{"formula": "amorphous InGaZnO4 of low density (4.75 g/cm³)", "case": "Zn atom (bonded to 4 O; 3.95 Å from the defect) at an O vacancy (charge 0; the missing O was bonded to 2 In and 1 Ga; nearest metals Ga at 1.6 Å, In at 1.8 Å, In at 2.4 Å, Ga at 3.4 Å and In at 3.6 Å)", "xc": "LAK on r2SCAN geometries", "remark": "such values missed their lab check; a learned potential made the glass", "quadrupole coupling C_Q of ⁶⁷Zn [MHz]": -19.5}